Crystal & Space group & Method & Modulus of elasticity in shear [GPa] & Young modulus [GPa] \\
\hline
MgBr2 & P-31m & r2SCAN meta-GGA & 20 & 50 \\
SnYb & P4/mmm & DFT (PBEsol) & 31 & 78 \\
CrInCs$_{2}$F$_{6}$ & Fm$\bar{3}$m & r2SCAN meta-GGA & 15 & 40 \\
Ni$_{4}$SrK$_{2}$Ge$_{4}$ & I4/mmm & r²SCAN+rVV10 & 17 & 39 \\
Sc4SiTe4 & I4/m & r2SCAN meta-GGA & 30 & 73 \\
MgK$_{2}$P$_{2}$S$_{6}$ & P2$_{1}$/c & r²SCAN+rVV10 & 12 & 30 \\
Pt$_{6}$Ni$_{26}$Ge$_{30}$BSb & Pm & r2SCAN meta-GGA & 66 & 172 \\
Ba$_{2}$Ge$_{3}$Si & R32 & r²SCAN+rVV10 & 32 & 79 \\
CuPt$_{4}$Co$_{4}$ & C2/m & r2SCAN meta-GGA & 80 & 213 \\
Ni$_{5}$Co & P4/mmm & r2SCAN meta-GGA & 107 & 276 \\
Hf$_{3}$Sc$_{6}$C$_{6}$Sb$_{2}$ & P$\bar{3}$1m & r2SCAN meta-GGA & 74 & 184 \\
Cd$_{4}$Te$_{3}$S & R3m & r²SCAN+rVV10 & 14 & 38 \\